Calculations on NaAuSe (space group I4/mmm) with r2SCAN+rVV10 yield a formation energy of -0.60 eV/atom.
With GGA-PBEsol, we obtain for CaPt2Zn2 (space group I4/mmm) a formation energy of -0.64 eV/atom.
Calculations on Ba4Bi2O (space group I4mm) with HSE yield a formation energy of -1.60 eV/atom.
Calculations on LiMgPdIn (space group F-43m) with r²SCAN yield a formation energy of -0.57 eV/atom.
Calculations on NaLaRhH6 (space group P42/mmc) with r2SCAN+rVV10 yield a formation energy of -0.54 eV/atom.
Calculations on double perovskite Sr2SmTaO6 with r²SCAN yield a formation energy of -3.41 eV/atom.
With r²SCAN, we obtain for NaZr3TiN5 (space group C2/m) a formation energy of -1.71 eV/atom.
Calculations on PtBeSi (space group I-42d) with r²SCAN yield a formation energy of -0.52 eV/atom.
With r²SCAN, we obtain for WOsAl (space group P4/nmm) a formation energy of -0.17 eV/atom.
With r²SCAN, we obtain for BaPoO3 (space group Imma) a formation energy of -1.96 eV/atom.
With r²SCAN, we obtain for ZnMoTeO6 (space group P21212) a formation energy of -1.67 eV/atom.
Calculations on Tc5Pt4B3 (space group P3m1) with r²SCAN yield a formation energy of -0.20 eV/atom.
Calculations on KAu(IO3)4 (space group P1) with r2SCAN+rVV10 yield a formation energy of -0.51 eV/atom.
Calculations on Tl2Sb (space group I4/mmm) with r²SCAN yield a formation energy of 0.02 eV/atom.
Calculations on TlMo3Se3 (space group P63/m) with r²SCAN yield a formation energy of -0.59 eV/atom.
Calculations on Tl2CoPt3Se6 (space group P-3m1) with r²SCAN yield a formation energy of -0.46 eV/atom.